First-principles data

* aqueous [NiF(H2O)5]⁺, octahedral, triplet: ωB97M-V/SMD//B3LYP-D4 with no outer waters HOMO energy level (E_HOMO) -10.539 eV, energy of the lowest unoccupied molecular orbital (which may be diffuse) 0.488 eV, implicit-solvent free energy of solvation -361.5 kJ/mol, dipole moment about the center of mass 8.27 D
* [TiF₅(H₂O)]2− in water, octahedral, spin multiplicity 2: ωB97M-V/SMD//B3LYP-D4 with no outer waters HOMO energy level (E_HOMO) -6.617 eV, energy of the lowest unoccupied molecular orbital (which may be diffuse) 0.879 eV, implicit-solvent free energy of solvation -946.9 kJ/mol, dipole moment about the center of mass 9.33 D
* [SrCl(OH)(H₂O)₅](aq), distorted pentagonal bipyramidal, singlet: ωB97M-V/SMD//B3LYP-D4 with no outer waters HOMO energy level (E_HOMO) -9.637 eV, energy of the lowest unoccupied molecular orbital (which may be diffuse) 0.382 eV, implicit-solvent free energy of solvation -203.8 kJ/mol, molecular electric dipole moment 18.30 D
* [Ga(C₃H₅NO₂S)(H₂O)₃]+ in water, octahedral, singlet, ligand bound by 1 amine N, 1 carboxyl O and 1 thiol S; ligand, in any protonation state: L-cysteinate: ωB97M-V/SMD//B3LYP-D4 with no outer waters HOMO energy level (E_HOMO) -8.669 eV, energy of the lowest unoccupied molecular orbital (which may be diffuse) 0.353 eV, implicit-solvent free energy of solvation -434.9 kJ/mol, dipole moment about the center of mass 19.83 D
* [Au(C₅H₇O₂)(H₂O)₃]²⁺ dissolved in water, square planar, singlet, ligand bound by 1 C; ligand, in any protonation state: acetylacetonate: ωB97M-V/SMD//B3LYP-D4 with no outer waters (remark: a structure keeps a stray imaginary mode) HOMO energy level (E_HOMO) -10.764 eV, energy of the lowest unoccupied molecular orbital (which may be diffuse) -1.977 eV, implicit-solvent free energy of solvation -906.6 kJ/mol, dipole moment about the center of mass 7.21 D
* [Co(HO₂)₂(H₂O)₃](aq), trigonal bipyramidal, quartet, ligand bound by 2 O, protonated at O ×2; ligand, in any protonation state: peroxide: ωB97M-V/SMD//B3LYP-D4 with no outer waters HOMO energy level (E_HOMO) -8.963 eV, energy of the lowest unoccupied molecular orbital (which may be diffuse) 0.704 eV, implicit-solvent free energy of solvation -137.7 kJ/mol, molecular electric dipole moment 5.34 D
* aqueous [CrO4]²⁻, tetrahedral, singlet: ωB97M-V/SMD//B3LYP-D4 with no outer waters HOMO energy level (E_HOMO) -9.388 eV, energy of the lowest unoccupied molecular orbital (which may be diffuse) 0.696 eV, implicit-solvent free energy of solvation -964.3 kJ/mol, dipole moment about the center of mass 0.00 D
* aqueous [Fe(C2H3O2)(OH)(H2O)4]⁺, octahedral, sextet, ligand bound by 1 carboxyl O; ligand, in any protonation state: acetate: ωB97M-V/SMD//B3LYP-D4 with no outer waters HOMO energy level (E_HOMO) -10.538 eV, energy of the lowest unoccupied molecular orbital (which may be diffuse) -1.236 eV, implicit-solvent free energy of solvation -340.3 kJ/mol, dipole moment about the center of mass 11.20 D
* [In(C₆H₄O₂)(OH)(H₂O)₃](aq), octahedral, singlet, ligand bound by 2 phenolic O; ligand, in any protonation state: catecholate: ωB97M-V/SMD//B3LYP-D4 with no outer waters HOMO energy level (E_HOMO) -7.370 eV, energy of the lowest unoccupied molecular orbital (which may be diffuse) 0.247 eV, implicit-solvent free energy of solvation -198.8 kJ/mol, molecular electric dipole moment 13.25 D
* aqueous [PdCl2(OH)(H2O)]⁻, square planar, singlet: ωB97M-V/SMD//B3LYP-D4 with no outer waters HOMO energy level (E_HOMO) -9.095 eV, energy of the lowest unoccupied molecular orbital (which may be diffuse) 0.002 eV, implicit-solvent free energy of solvation -271.8 kJ/mol, dipole moment about the center of mass 8.57 D
* [Fe(C₆H₄N₃)(H₂O)₅]+ in water, octahedral, quintet, ligand bound by 1 ring N; ligand, in any protonation state: benzotriazole: ωB97M-V/SMD//B3LYP-D4 with no outer waters HOMO energy level (E_HOMO) -8.475 eV, energy of the lowest unoccupied molecular orbital (which may be diffuse) 0.491 eV, implicit-solvent free energy of solvation -326.9 kJ/mol, dipole moment about the center of mass 15.77 D
* aqueous [Sc(C3H2O4)(H2O)4]⁺, octahedral, singlet, ligand bound by 2 carboxyl O; ligand, in any protonation state: malonate: ωB97M-V/SMD//B3LYP-D4 with no outer waters HOMO energy level (E_HOMO) -10.144 eV, energy of the lowest unoccupied molecular orbital (which may be diffuse) 0.402 eV, implicit-solvent free energy of solvation -525.2 kJ/mol, dipole moment about the center of mass 27.11 D
* [CeF₃(H₂O)₃](aq), distorted Oh, 2S+1 = 2: ωB97M-V/SMD//B3LYP-D4 with no outer waters HOMO energy level (E_HOMO) -7.993 eV, energy of the lowest unoccupied molecular orbital (which may be diffuse) 0.357 eV, implicit-solvent free energy of solvation -287.4 kJ/mol, molecular electric dipole moment 19.71 D
* aqueous [Hf(HPO4)(OH)2(H2O)3], pentagonal bipyramidal, singlet, ligand bound by 2 phosphoryl O, protonated at phosphoryl O; ligand, in any protonation state: phosphate: ωB97M-V/SMD//B3LYP-D4 with no outer waters HOMO energy level (E_HOMO) -10.443 eV, energy of the lowest unoccupied molecular orbital (which may be diffuse) 0.543 eV, implicit-solvent free energy of solvation -316.1 kJ/mol, molecular electric dipole moment 24.85 D
* [Co(C₂H₃N)(H₂O)₅]²⁺ dissolved in water, octahedral, quartet, ligand bound by 1 N; ligand, in any protonation state: acetonitrile: ωB97M-V/SMD//B3LYP-D4 with no outer waters HOMO energy level (E_HOMO) -10.644 eV, energy of the lowest unoccupied molecular orbital (which may be diffuse) 0.370 eV, implicit-solvent free energy of solvation -816.8 kJ/mol, dipole moment about the center of mass 3.57 D
* aqueous [Ga(C6H5O7)(OH)(H2O)2]⁻, octahedral, singlet, ligand bound by 1 alcohol O and 2 carboxyl O, protonated at carboxyl O; ligand, in any protonation state: citrate: ωB97M-V/SMD//B3LYP-D4 with no outer waters HOMO energy level (E_HOMO) -9.546 eV, energy of the lowest unoccupied molecular orbital (which may be diffuse) 0.615 eV, implicit-solvent free energy of solvation -372.5 kJ/mol, dipole moment about the center of mass 17.79 D